Calculated properties

We ran DD-PBE0 on HSE06 geometries on a pair made of N on the O site and N on the O site (NO–NO) in zircon (O4SiZr) (charge -1, spin 1/2, about C1 symmetry, nucleus: Si with 3 O at 1.62 to 1.63 Å and 1 N at 1.71 Å, 1.71 Å from the atom with the most spin) (remark: this charge is never the stable one) and found that its spin density integrated over the atom's Voronoi cell is 0.014 electrons.

We ran DFT (r2SCAN) on the C54 TiSi2(001)/bcc Ta(110) coincidence interface with Ru at a substitutional Si site (area per solute atom 1.18 nm², surface unit cell ratio 6:15, rotation angle 10.7°, Ta strain 1.6% and 0.2%, axis convention a < b < c) (remark: this method missed its lab check; an idealized interface, with no sites tried inside the Ta; the conductor would break within itself first) and found that its ΔW_sep per solute atom (Rice-Wang), solute on the Ta fracture surface, negative for embrittlement is 1.06 eV and its ΔW_sep (solute on the Ta fracture surface) is 0.14 J m-2.

When O2Si (space group P4_2/mnm) (rutile type, tensile loading in the [110] direction, transverse and shear stresses relaxed) is calculated with DFT (r2SCAN) (remark: past the first instability in r2SCAN), the lateral strain ε_lat parallel to [001] at 5% axial extension is -1.2 %, the lateral strain ε_lat parallel to [001] at 7.5% axial extension is -1.8 %, the lateral strain ε_lat parallel to [001] at 10% axial extension is -2.3 %, the lateral strain ε_lat parallel to [001] at 12.5% axial extension is -2.7 %, the lateral strain ε_lat parallel to [001] at 15% axial extension is -3.1 % and the lateral strain ε_lat parallel to [001] at 17.5% axial extension is -3.5 %.

We ran hybrid DFT (HSE06) on a pair made of S on the C site and Ti on the Si site (SC–TiSi) in 4H-CSi (space group P6_3mc) (4H polytype, charge +1, spin 1/2, on the quasi-cubic site of C and the quasi-cubic site of Si, about Cs symmetry, nucleus: Ti with 4 C at 1.97 to 2.40 Å, 1 S at 2.39 Å and 1 Si at 2.64 Å, part of the defect and with the most spin) (remark: not fully relaxed) and found that its spin density integrated over the atom's Voronoi cell is 0.747 electrons, its l = 0 projected spin population in the atom's PAW sphere is 0.006 electrons, its p contribution to the site's PAW-sphere spin magnetisation is 0.004 electrons and its atomic d spin population ρ_d (PAW sphere) is 0.686 electrons.

When an In atom (neighbours O at 2.07, 2.17, 2.18 and 2.28 Å; H at 1.75 Å; nearest metal Ga at 3.22 Å; 1.75 Å from the defect) at interstitial H (charge -1; as H on metal; nearest metals In at 1.8 Å, Ga at 2.5 Å, Zn at 2.7 Å, In at 3.0 Å and Ga at 3.1 Å) in non-crystalline In–Ga–Zn oxide with [In]:[Ga]:[Zn] = 3:2:1 is calculated with DFT (r2SCAN) (remark: such values missed their lab check, which had only other elements; a learned potential made the glass; usually not the lowest form at this charge), the ¹¹⁵In quadrupole coupling C_Q (eQV_zz/h) is -433 MHz and the quadrupole asymmetry parameter η is 0.38.

When the gas-phase dissociation Co(iPr-amd)2 → Co(iPr-amd) + iPr-amd (iPr-amd: N,N'-diisopropylacetamidinato) is calculated with ωB97M-V//ωB97X-D3(BJ) (remark: not checked against measurements), the bond dissociation energy at 0 K is 4.26 eV.

When Li on Ti's site in TiB2 (space group P6/mmm) is calculated with optB86b-vdW on r²SCAN geometries (remark: not checked against measurements; may not be converged with the cell's size), the dissolution energy of Li with elemental bulk Li and Ti as reference states is 3.13 eV.

We ran ωB97X-D3(BJ) on gaseous MoCl5(thf) (name: pentachloro(tetrahydrofuran)molybdenum) and found that its zero-point energy is 3.468 eV.

We ran HSE06 ΔSCF on r²SCAN geometries on an In atom (neighbours O at 2.10, 2.12, 2.20 and 2.28 Å; H at 1.79 Å; nearest metal Ga at 3.15 Å; 1.79 Å from the defect) at an O vacancy holding one H (charge -1; as H on metal; the missing O was bonded to 2 In and 2 Zn; nearest metals Zn at 1.7 Å, In at 1.8 Å, Zn at 2.0 Å, In at 2.4 Å and In at 3.5 Å) in non-crystalline In–Ga–Zn oxide with [In]:[Ga]:[Zn] = 2:1:3 (remark: not checked against measurements; a learned potential made the glass; it may ionize in a larger cell; metals trap two of the electrons, and in HSE06 such forms are almost never as stable as charge +1; without the cell's charged background, about 0.2 eV higher per unit of positive charge) and found that its E_B(In 3d) − ⟨E_B(In 3d, defect-free film)⟩ is -0.13 eV.

We ran r²SCAN molecular dynamics on one impact of a neutral 75 eV Ar atom on clean (0001)-oriented ruthenium surface (incident at 90° to the surface plane, undeflected path 0.77 and 1.30 Å from Ru atoms at the top and 2.0 Å below it, respectively, target temperature 0 K, depth increasing inward from the highest host atom) (remark: one trajectory, not a mean) and found that its kinetic energy of the impinging particle at a simulation time of 0.7 fs is 75.02 eV, its kinetic energy of the impinging particle at a simulation time of 4.1 fs is 74.95 eV, its kinetic energy of the impinging particle at a simulation time of 7.5 fs is 74.76 eV, its kinetic energy of the impinging particle at a simulation time of 10.9 fs is 73.56 eV, its kinetic energy of the impinging particle at a simulation time of 14.5 fs is 63.56 eV and its kinetic energy of the impinging particle at a simulation time of 17.7 fs is 32.60 eV.

When an O atom (bonded to 2 Ga and 2 Zn at 1.89 to 2.18 Å) in non-crystalline In–Ga–Zn oxide with [In]:[Ga]:[Zn] = 1:3:6 (quenched sample no. 6, free of defects) is calculated with r²SCAN with semicore states (remark: such values missed their lab check; a learned potential made the glass), the C_Q(¹⁷O) is -1.69 MHz.

When an ordered monolayer of the alcohol C10H5F17O (R-OH → RO* + ½ H2, R = 1H,1H,2H,2H-perfluorodecyl) on bare (111)-oriented copper surface is calculated with r²SCAN+rVV10 on rev-vdW-DF2 geometries (remark: this kind of calculation missed its lab check), the grafting density giving the lowest per-molecule energy (of 2.6, 3.04 and 3.64) is 3.04 molecules/nm².

We ran DFT (r2SCAN) on Mn on Y's site in cubic Y2O3 (on the Y site with 6 O neighbours at a mean 2.28 Å, net spin 4 μB at charge 0 and 5 μB at charge -1) (remark: this method missed its lab check) and found that its (0/-) acceptor level above the valence band is 2.39 eV and its (0/-) acceptor level below the conduction band is 2.29 eV.

When a Ga atom (bonded to 4 O; 3.39 Å from the defect) at an O vacancy holding one H (charge -1; as H on metal; the missing O was bonded to 1 In and 2 Ga; nearest metals Ga at 1.8 Å, Ga at 2.0 Å, In at 2.5 Å, Zn at 3.3 Å and Ga at 3.4 Å) in amorphous In-Ga-Zn oxide (In:Ga:Zn = 1:4:1) is calculated with LAK on r²SCAN geometries (remark: such values missed their lab check; a learned potential made the glass; it may ionize in a larger cell; metals trap two of the electrons, and in HSE06 such forms are almost never as stable as charge +1), the ⁷¹Ga quadrupole coupling constant (C_Q) is 27.4 MHz.

When the bimolecular oxidative-addition reaction between MoBr4(g) and CH3CH2I(g) producing Mo(C2H5)Br4I(g) is calculated with PW6B95-D3(BJ) on a saddle from the learned potential OrbMol-v2 (remark: not checked against measurements; DFT didn't confirm this saddle; backside and radical paths weren't searched), the triplet transition-state electronic energy versus separated reactants is 150.4 kJ mol⁻¹.

We ran DFT (r2SCAN) on the Cl-O pair (both atoms off-center substitutionals on Ir sites) in Ir (space group Fm-3m) (108-atom host supercell) (remark: not checked against measurements; may include binding to the vacancies beside the guests; the two sharing one site, which wasn't tried, may be lower; the interaction reaches far, so further shells and periodic images may matter; only an order of magnitude, with no vibrational entropy) and found that its log₁₀ K_pair at 100 °C (dilute-limit equilibrium ratio of pair concentration to the product of isolated-solute concentrations, all per host atom) is 25.7 and its log₁₀ K_pair at 400 °C (dilute-limit equilibrium ratio of pair concentration to the product of isolated-solute concentrations, all per host atom) is 14.1.

We ran r²SCAN with semicore states on an O atom (bonded to 3 Ga at 1.86 to 1.95 Å) (the higher in coupling of 2 such) in amorphous Ga2O3 (quenched sample no. 6, free of defects) (remark: such values missed their lab check; a learned potential made the glass) and found that its C_Q(¹⁷O) is 6.13 MHz.

We ran r²SCAN+rVV10 on a surface O atom (bonded to 3 Hf, and to Al of the adsorbate; 1.1 Å below the adsorbate-free surface's top heavy atom) beside intact adsorbed AlMeCl2 on hydroxylated monoclinic HfO2(-111), with 2.3 terminal OH and 2.3 bridging OH per nm² (coverage 0.76 per nm²) (remark: a bond of the surface opens) and found that its shortest O–Hf bond length is 2.20 Å, its max. O-Hf bond distance is 2.35 Å and its O–Al bond length to the adsorbate is 1.92 Å.

We ran LAK on r²SCAN geometries on a Zn atom (bonded to 4 O; 3.49 Å from the defect) at an O vacancy holding one H (charge -1; as H on metal; the missing O was bonded to 1 In and 2 Ga; nearest metals Ga at 1.9 Å, Ga at 2.0 Å, In at 2.3 Å, In at 3.0 Å and Zn at 3.5 Å) in amorphous In-Ga-Zn oxide (In:Ga:Zn = 2:1:1) (remark: such values missed their lab check; a learned potential made the glass; it may ionize in a larger cell; metals trap two of the electrons, and in HSE06 such forms are almost never as stable as charge +1) and found that its C_Q(⁶⁷Zn) is 35.8 MHz.

We ran RPBE on Ti at the coincidence-site interface joining Ir(111) to TiN(001) (solute coverage 1 atom per 1.02 nm², 16:11 coincidence cell, 4.3° rotation, TiN strained 3.6% and 0.3%) (remark: the same calculation in r2SCAN missed its lab check; an idealized interface, with no sites tried inside the TiN) and found that its Rice-Wang change in work of separation per solute atom, solute on the TiN fracture surface (negative if embrittling) is 4.62 eV.

We ran DFT (r2SCAN) on an O atom (bonded to 2 In, 1 Ga and 1 Zn; 2.63 Å from the defect) at interstitial H (charge +1; as a hydroxyl; nearest metals Ga at 2.4 Å, In at 2.5 Å, In at 2.5 Å, Zn at 2.7 Å and Ga at 2.9 Å) in amorphous In-Ga-Zn oxide (In:Ga:Zn = 1:3:2) (remark: not checked against measurements; a learned potential made the glass; without the cell's charged background, about 0.2 eV higher per unit of positive charge; with the core hole its sign may differ) and found that its O 1s BE shift (initial state only) vs. mean O BE of the defect-free film is 0.27 eV and its initial-state O 1s core-level binding energy shift relative to the same atom in the defect-free structure is 0.18 eV.

We ran HSE06 ΔSCF on r²SCAN+rVV10 geometries on a Cl atom (bonded to 2 In of the surface) of reacted SiH2Cl2 (split into ClH2Si (on O) and Cl (on In)) on bixbyite In2O3 exposing an adsorbate-free (111) plane (at a coverage of 0.56/nm²) (remark: its lab check passed, but had no case like this; other products may be lower) and found that its Cl 2p3/2 binding energy (referenced to the vacuum level of the adsorbate-free surface, calibrated to one measured line) is 203.34 eV.

When the reaction Zr* + 4 F* + 2 C2H6(g) → Zr vacancy + ZrF2(C2H5)2(g) + 2 HF(g) at a top Zr atom (originally bonded to 6 F) on amorphous ZrF4 (1.39 nm² cell) is calculated with HSE06-D3(BJ)//r²SCAN+rVV10 (remark: r2SCAN+rVV10 missed its lab check on which materials etch; one site of one small amorphous model), the net reaction energy per atom removed is 7.52 eV.

When Ca on the B site (CaB) in BN (space group F-43m) is calculated with hybrid DFT (HSE06) (remark: not converged with the cell's size; not checked against measurements), the luminescence band width at 300 K for capture of an electron by the defect with charge 0 is 0.62 eV.

When the gas-phase dissociation Mo(NCMe)2 → Mo(NCMe) + MeCN (NCMe: acetonitrile) is calculated with r²SCAN-D4//ωB97X-D3(BJ) (remark: not checked against measurements), the bond dissociation energy at 0 K is 1.91 eV.

We ran DFT (r2SCAN) on an In atom (bonded to 4 O; to 5 O without the defect; 2.54 Å from the defect) at an O vacancy (charge 0; the missing O was bonded to 2 In and 2 Zn; nearest metals In at 1.2 Å, Zn at 2.0 Å, In at 2.5 Å, Zn at 2.7 Å and Zn at 3.6 Å) in non-crystalline In-Zn oxide of metal composition In:Zn = 1:5 (remark: such values missed their lab check, which had only other elements; a learned potential made the glass) and found that its ¹¹⁵In quadrupole coupling C_Q (eQV_zz/h) is -238 MHz and its quadrupole asymmetry parameter η is 0.42.

When the reaction H2O(g) + C2H5* → OH* + C2H6(g) (exchange with a surface group; the molecule's H atom bonds to the surface group's C atom, and the rest of the molecule stays on the surface) at a surface Al atom on otherwise H-covered AlN(0001) (H on three top atoms in four, a neighbouring Al bears H, 1.00 nm² cell) is calculated with RPBE//r²SCAN+rVV10 (remark: not checked against measurements; the surface rearranged as it relaxed), the reactant E_ad (negative for exothermic adsorption) is -1.43 eV, the reaction energy from separated reactants to separated products is -1.87 eV, the energy of reaction with all products still adsorbed, relative to the isolated reactants is -1.81 eV and the desorption energy E_des of the gaseous product is -0.07 eV.

We ran DFT (PBEsol) on polar orthorhombic (Pca21) ZrO2 with Y on 12.5% of the cation sites and compensating vacancies on 3.12% of the O sites (clamped to the polar phase's (001) plane at -2% biaxial strain, in its own lowest orientation, one quasi-random Zr28Y4O62 cell) (remark: not checked against measurements; a more distorted form of the stress-free polar phase is lower) and found that its ΔE vs. polar Pca21 film is -23.4 meV per formula unit.

We ran r²SCAN + transition-state theory with a kT/h prefactor on DB_In (back bonds to 2 P + 1 O) near the Al2O3/InP interface on the In-terminated (001) face of InP (0.5 Å into the InP from interface 1, the upper cation-terminated (001) face of InP against Al2O3, total charge -1, reaction: In-H + H in a bond of the channel → bare In + H2) (remark: one path at one site in one model; the bonds that change differ from those named; not checked against measurements) and found that its decadic logarithm of the forward rate constant in 1/s, corrected for zero-point energy, at 125 °C is 4.2, its decadic logarithm of the forward rate constant in 1/s, corrected for zero-point energy, at 400 °C is 8.0, its log10 k_−1 (k_−1 in s⁻¹, reverse step, ZPE-corrected) at 125 °C is -1.8 and its log10 k_−1 (k_−1 in s⁻¹, reverse step, ZPE-corrected) at 400 °C is 4.4.

We ran RPBE//r²SCAN+rVV10 on the etch step *ZnF + HF(g) → *ZnF-F + H (on 1 S) (HF splitting its H-F bond; once the site has reacted with 1 HF) on bare ZnS(110) (zinc-blende phase) (1.22 nm² slab cell) (remark: not checked against measurements; a barrierless path may exist; a higher saddle may lie on the way; the saddle covers only a later part of the step) and found that its activation barrier relative to the adsorbed state is 1.16 eV, its saddle-point energy relative to the separated reactants is 0.43 eV and its largest cumulative energy rise between any state and a later one on the reaction pathway is 1.16 eV.

We ran DFT (r2SCAN) on an O atom (bonded to 2 In and 2 Zn; 3.43 Å from the defect) at an O vacancy holding one H (charge -1; as H on metal; the missing O was bonded to 2 In and 2 Zn; nearest metals Zn at 1.7 Å, Zn at 2.0 Å, In at 2.3 Å, In at 2.4 Å and Ga at 3.5 Å) in non-crystalline In–Ga–Zn oxide with [In]:[Ga]:[Zn] = 5:1:3 (remark: such values missed their lab check; a learned potential made the glass; it may ionize in a larger cell; metals trap two of the electrons, and in HSE06 such forms are almost never as stable as charge +1) and found that its C_Q(¹⁷O) is 1.42 MHz and its quadrupole asymmetry parameter η is 0.76.

We ran r²SCAN+rVV10 on the 6-cation-layer unsupported (101) slab of anatase TiO2 (space group I41/amd) (2x1 cell, bare film, Ca-doped at 1 Ti sites with 1 O vacancy, cell area 39 Å², dopants in the 2nd cation layer) (remark: not checked against measurements; the k-mesh can miss a band edge) and found that its IP (surface near the dopants) is 7.66 eV, its ionisation energy of the far face is 7.71 eV, its electron affinity of the surface near the dopants is 4.97 eV, its EA (far face) is 5.03 eV and its calculated bandgap energy (counting any surface states) is 2.68 eV.